DFT results

[r2SCAN+rVV10] La4As2N2Se in C2/m: L* value = 62, CIELAB red-green coordinate a* = -2, b* = -3, C* value in CIELAB color space = 3